According to r2SCAN+rVV10, Zn_4 cluster on α-cristobalite SiO2(101) with 4.9 single silanols per nm² (most stable of the structures adsorbed flat) (remark: the flat form isn't level) has a shortest Zn-Zn distance within the cluster of 2.60 Å, a shortest distance to a surface H atom of 2.67 Å, a net Bader charge on the cluster of 0.16 e, a net Hirshfeld spin moment on the cluster of 0.0 μB and an adhesion energy against the free cluster frozen in this shape (positive if bound) of 0.70 eV.
At the HSE06 level, an Os-on-Ge substitution in rutile germanium dioxide (P42/mnm, No. 136) (most stable geometry for each charge state) (remark: the supercell may bias an open shell's anisotropy; not checked against measurements) shows a change in formation energy at a hydrostatic volume change of -1.5% (charge 0) of 119 meV, a change in formation energy at a hydrostatic volume change of +1.5% (charge 0) of -110 meV, a change in formation energy at -2% biaxial strain in the (001) plane (charge 0) of 104 meV, a change in formation energy at +2% biaxial strain in the (001) plane (charge 0) of -29 meV, a change in formation energy at -1% strain under uniaxial stress along [100] (charge 0) of 9 meV and a change in formation energy at +1% strain under uniaxial stress along [100] (charge 0) of -10 meV.
At the RPBE//rev-vdW-DF2 level, bond cleavage in CH3OH* to yield CH2OH* and H* on Ir(211) with an acetylacetonate adlayer of 1.6 ligands nm⁻² (1.82 nm² cell, acac: acetylacetonate) (remark: the layer has a lower arrangement that the search missed; the layer rearranges into a higher form than its reference, and a lower one may exist; the search may have missed a lower arrangement of the layer) shows an activation barrier from the adsorbed reactant of 0.38 eV and a reverse activation barrier from the separately adsorbed products of 0.91 eV.
According to r2SCAN+rVV10 on r2SCAN geometries, the recoil ejection of SiBr3 from the surface of initially clean Si(100)-p(2×2) (asymmetric dimers) with 13.5 Br/nm² added (T = 0 K, supercell area 1.18 nm², outward normal recoil of the whole SiBr3 species, with its Si atom 2.04 Å deeper than the topmost atom and 1 Si–Si bond to the surface) (remark: the same calculation in r2SCAN missed its lab check on differences between elements' cohesive energies) has a frozen-atom removal energy (to take neutral SiBr3 far away with every atom frozen) of 2.90 eV.
According to HSE06-D3(BJ)//r2SCAN+rVV10, the reaction Sn* + 4 F* + 4 C2H6(g) → Sn vacancy + Sn(C2H5)4(g) + 4 HF(g) at a top Sn atom (originally bonded to 5 O and 1 F) on fluorinated (110) face of rutile-phase SnO2 carrying 9.3 fluorine atoms per square nanometer (lateral cell area of 1.29 nm²) (remark: r2SCAN+rVV10 missed its lab check on which materials etch; sensitive to the slab's thickness) has an overall reaction energy per atom removed of 8.62 eV.
At the PBEsol level, randomly distributed Cl_Si substitutional defects in rhodium silicide (Pnma, No. 62) (12% of Si sites, equivalent to 6.0 per 100 total lattice sites) (remark: a cell changed shape, which a film might not allow) shows a root-mean-square displacement of the atoms from their lattice sites of 0.14 Å and a largest principal strain against the perfect crystal at equal volume (in any cell, uncertain by up to 2 points) of 4.9 %.
According to PBE0-D3(BJ)/SMD//B3LYP-D4, the wet-etch step in which aqueous OH⁻ breaks the Ga-As bond of the GaAs cluster model GaCl2(H2O)-AsH2 (extra explicit H2O: 3, etchant: 1 mol/L, reaction type: hydrolysis) (remark: this method missed its lab check; the metal has fewer neighbors than in many solids, so may react far more easily than its film; the metal may hold too few waters; ωB97M-V's barriers on metals are below measured ones) has a log10 of the Eyring rate per bond in s⁻¹ (25 °C, 1 mol/L of etchant) of -5.8.
According to r2SCAN+rVV10 on rev-vdW-DF2 geometries, an ordered monolayer of the phosphonic acid C12H27O3P (R-PO(OH)2 → RPO3H* + ½ H2, R = dodecyl) on pristine (100) face of ZrN (areal density 3.18 nm⁻², 1-molecule supercell) (remark: not checked against measurements) has a reaction energy per molecule (from the uncoated surface and the gas, negative if favourable) of -5.07 eV and a work function of the uncoated surface of 2.28 eV.